orthorhombic BaSrAg4 [Immm, orthorhombic], at the lattice parameters of BaSrCu4 by PET-OMat-S (machine-learned potential) (remark: without LO-TO splitting) -> highest zone-center phonon 247 cm-1
trigonal AlBN2 [P3m1, trigonal] by r²SCAN (remark: without LO-TO splitting) -> highest zone-center phonon 1023 cm-1
hexagonal Ba2PdAuP2 [P-6m2, hexagonal], at p = 2 GPa by rev-vdW-DF2 (remark: without LO-TO splitting) -> highest zone-center phonon 262 cm-1
Ag2CdI4 [I-42m] by vdW-DF-cx (remark: without LO-TO splitting) -> highest zone-center phonon 150 cm-1
tetragonal Si5Sn [I-4m2, tetragonal] by GFN1-xTB (tight binding) (remark: without LO-TO splitting) -> highest zone-center phonon 454 cm-1
tetragonal ZrZnAg [P4/nmm, tetragonal] by MACE-MPA-0 (machine-learned potential) (remark: without LO-TO splitting) -> highest zone-center phonon 163 cm-1
tetragonal CaAcGaO4 [I4mm, tetragonal] by r2SCAN+D3(BJ) (remark: without LO-TO splitting) -> highest zone-center phonon 682 cm-1
cubic MgCuIn [F-43m, cubic] by HSE (remark: without LO-TO splitting) -> highest zone-center phonon 216 cm-1